## wurtzite AlN (P63mc), Ge on Al's site next to a vacancy of N, charge -1, spin 1/2, about Cs symmetry, nucleus: N with 3 Al at 1.87 to 1.90 Å and 1 Ge at 2.01 Å, 4.37 Å from the atom with the most spin, mean of 2 alike
PBEsol on HSE06 geometries results
remark: this charge is never the stable one
isotropic ¹⁴N hfcc: 10.7 MHz
¹⁴N anisotropic hyperfine constant b (A∥ = a + 2b): 1.09 MHz
CQ(¹⁴N): 1.25 MHz
Voronoi spin population of the atom: 0.025 electrons

## wurtzite gallium nitride, Sc at the Ga position adjacent to Ca at the Ga position, charge +1, spin 1, about Cs symmetry, nucleus: N with 3 Ga at 1.96 to 1.99 Å and 1 Ca at 2.25 Å, with the most spin, mean of 2 alike
DD-PBE0 on HSE06 geometries results
isotropic ¹⁴N hfcc: 12.1 MHz
¹⁴N anisotropic hyperfine constant b (A∥ = a + 2b): 16.6 MHz
CQ(¹⁴N): 3.47 MHz
Voronoi spin population of the atom: 0.698 electrons

## h-BN (P63/mmc), O on N's site next to O on N's site, at the measured lattice, charge -1, spin 1/2, about C1 symmetry, nucleus: N with 3 B at 1.40 to 1.45 Å, 2.39 Å from the atom with the most spin
DD-PBE0 on HSE06 geometries results
isotropic ¹⁴N hfcc: 0.88 MHz
¹⁴N anisotropic hyperfine constant b (A∥ = a + 2b): 1.35 MHz
Voronoi spin population of the atom: 0.024 electrons